Simulation summary

Cd3 Mn2 Te5 (space group I-4m2) by r2SCAN with spin–orbit coupling → magnetic anisotropy constant K -0.041 MJ/m³, MCA energy -0.042 meV per magnetic atom
Ag2 Cu1 Ta1 Te4 (space group P-42m) by r2SCAN+rVV10 → electron density-of-states effective mass 1.7 m₀, effective density of states at the conduction band edge at 300 K 5.8e+19 cm⁻³, energy separation to the next conduction band 0.35 eV, hole effective mass 0.59 m₀, valence-band density-of-states effective mass 0.74 m₀, valence-band effective DOS at 300 K 1.6e+19 cm⁻³